Simulation summary

crystal & space group & case & theory & result \\
\hline
(11-20) InBP2 surface & R3m & 7.2-Å-thick slab & LDA & surface energy 0.35 J/m² \\
Li2BaGa2 intermetallic & I4/mmm & (100)-oriented surface, 4.9-Å-thick slab & WC & density of states within about 0.2 eV of the Fermi level 0.547 states/eV per atom \\